DFT-r2SCAN run on As in place of Si at the Σ3 (112)[11̄0] symmetric tilt boundary of CaF2-structure CoSi₂, substituting for Si 1.0 Å from the boundary plane, one solute atom per 1.04 nm² (remark: not checked against measurements) finished: segregation energy relative to a substitutional site in bulk CoSi₂ (negative = favorable segregation) = -0.18 eV
DFT-PBEsol run on Cu substituting for Si at the coincidence interface of Si-terminated CoSi2(111) with β-Si3N4(0001), one solute atom per 0.49 nm², matched at 4:1 surface cells, rotated by 0°, Si3N4 strained by -1.2% and -1.2% (remark: not checked against measurements; an idealized interface, with no sites tried inside the Si3N4) finished: solute segregation energy to the energetically preferred site from a substitutional site in bulk CoSi₂ (negative if bound) = -0.41 eV